Simulation summary

## Te6S3O20 (Pm)
r²SCAN+D4 results
E_f: -1.20 eV/atom

## Cu3Si4O10(OH)2 (P-1)
r²SCAN+U+rVV10 results
bulk modulus B: 54 GPa

## V2SiO4 (Pnma)
r²SCAN+U results
bulk modulus B: 143 GPa

## Ni8AgBe3Si4 (Pm-3m)
r2SCAN meta-GGA results
volume per atom: 10.4 A^3/atom

## Ti10Ge3Si3 (P-62m)
r2SCAN meta-GGA results
density ρ: 5.17 g/cm³
E_compound − E_competing phases: 2 meV per atom
cohesive energy: 5.30 eV/atom
density of states at the Fermi level: 0.51 per eV per atom

## LuZnAsO (P4/nmm), (102) surface
r2SCAN meta-GGA results
ionisation energy: 3.91 eV

## full-Heusler Pd2MnGe
r2SCAN meta-GGA results
bulk modulus B: 149 GPa

## Ti2GeO6 (P42/mnm), neutral O vacancy
r²SCAN with the RPA's correction results
formation energy of a neutral O vacancy including the random phase approximation correction: 4.45 eV

## CeHf3O8 (P1)
r2SCAN meta-GGA results
density ρ: 9.43 g/cm³
E_compound − E_competing phases: 56 meV per atom
cohesive energy: 7.54 eV/atom

## LiTi2CO2 (P63/mmc)
r2SCAN meta-GGA results
magnetic moment: 0.00 μB/atom

## PdTiF6(01-12) surface (R-3), slab: large
the study of adsorption in HSE06 (starting from r²SCAN's structures) results
H adsorption energy (HSE06): 0.11 eV

## Mg11InSe8S4(001) surface (P1)
r2SCAN meta-GGA results
surface energy: 0.54 J/m²

## SrSc3O5(131) surface (Cmcm)
r2SCAN meta-GGA results
surface energy: 1.02 J/m²

## Ba2CdSeO6 (Fm-3m)
a fit to the RPA's screening (on r²SCAN's bands) results
inverse screening length: 1.43 Å⁻¹

## NdTe2 (P4/nmm)
r²SCAN+rVV10 results
remark: 4f moments left out
magnetic moment: 0.00 μB/atom

## NaInTe2 (I4/mcm), elements: metals
r²SCAN+rVV10 results
lowest formation energy of an A_B + B_A antisite defect pair: 1.98 eV

## CaScHf3N5(0001) surface (P63mc)
r2SCAN meta-GGA results
surface energy: 1.55 J/m²

## BaO (F-43m), face: (0 0 1)
r²SCAN+rVV10 results
surface energy γ of the (001) face with its energetically favored termination: 0.87 J/m²

## Ca3GeSi2O9 (P-1)
r2SCAN meta-GGA results
bulk modulus B: 96 GPa

## Sc4Ta2C5 (C2/m)
r2SCAN meta-GGA results
remark: the magnetic order is undecided
highest magnetic moment on any atom: 0.04 μB
J_s: 0.05 T
unsigned degree of spin polarisation at E_F: 6 %

## TaWGaB2(001) surface (Pmmn)
r2SCAN meta-GGA results
remark: on (001), with the saddle 0.07 eV below the gas
ΔE‡_diss from H2O(g) (r²SCAN): 0.00 eV

## perovskite SrHfS3 (Pnma)
r2SCAN meta-GGA results
density ρ: 5.18 g/cm³
E_compound − E_competing phases: 6 meV per atom
cohesive energy: 5.50 eV/atom

## LaIr4Sn3Sb9 (R3)
r²SCAN+rVV10 results
density ρ: 9.65 g/cm³
cohesive energy: 4.64 eV/atom

## CrMn4Si2 (P4/nmm), (001) surface
RPBE results
E_ad of O using RPBE: -0.20 eV
E_ad of C using RPBE: 2.36 eV
RPBE adsorption energy of C relative to that of O: 2.55 eV